crystal, symmetry, system, theory, remark, specific surface energy [J/m2]
ThRuSi, P4/nmm, (001) surface, DFT-PBE, -, 0.67
(100)-oriented Ga₂BaSiTe₆ surface, I222, another cut, r²SCAN+rVV10, -, 0.33
(101̄2)-oriented SnPtAc surface, P6₃/mmc, -, r²SCAN+rVV10, -, 0.98
WIr, P4/mmm, (100) surface, DFT-PBE, -, 3.22
(111)-oriented Pb₃Ca surface, Pm3̄m, -, DFT-PBE, -, 0.42
(112̄0)-oriented trigonal BaSi₂ surface, -, -, DFT-PBE, -, 0.45
LiAuO2, C2/m, (100) surface, r²SCAN+rVV10, perhaps lowered by a distortion, 0.58
(111)-oriented CaBaSbH surface, P4/nmm, -, r²SCAN+rVV10, -, 0.55
(101̄4)-oriented Ac₂AsTe surface, R3̄m, -, DFT-r2SCAN, -, 0.56
Th3Ga2, P4/mbm, (201) surface, DFT-PBE, -, 1.09
MAB phase Mo2AlB2, Cmmm, (010) surface, r²SCAN+rVV10, -, 2.66
(100)-oriented Pd₄NaRbP₄ surface, Amm2, another cut, DFT-r2SCAN, -, 0.44
(202̄3)-oriented OsTc₄TiN₂ surface, P6̄m2, -, DFT-r2SCAN, -, 3.13
(0001)-oriented Rh₁₁La₃Ba₃ surface, P3m1, -, DFT-PBE, -, 0.22
CaHf2Pd2, I4/mmm, (001) surface, DFT-r2SCAN, -, 0.91
(0001)-oriented ZrNF surface, R3̄m, -, r²SCAN+rVV10, -, 0.16
La2Ru2Al, P21/c, (100) surface, DFT-r2SCAN, -, 0.84
(001)-oriented TaNa₃Br₂F₆ surface, P1̄, another cut, r²SCAN+rVV10, perhaps lowered by a distortion, 0.20
Pt2BeAl, Fm-3m, (110) surface, DFT-r2SCAN, -, 1.25
(100)-oriented ZnCuS₂ surface, I4̄2d, -, DFT-r2SCAN, -, 0.63
(001)-oriented BiTa₆ surface, P4/nmm, -, r²SCAN+rVV10, -, 0.33
(202̄1)-oriented Pt₅Ba surface, P6/mmm, -, DFT-r2SCAN, -, 1.47
(112̄2)-oriented RuB₂S₃ surface, P6₃22, -, DFT-r2SCAN, -, 0.71
(321)-oriented W₅Si₃ surface, I4/mcm, -, DFT-r2SCAN, -, 2.58